Simulation summary

Sn at the Σ5 (210)[001] symmetric tilt grain boundary in bcc W, most stable site, one solute atom per 0.90 nm² / r²SCAN / solute-to-nearest-W distance for the Sn solute 2.90 Å / Bader partial charge of the Sn impurity atom -0.05 e / atomic volume of the Sn solute (Voronoi) 19.8 Å3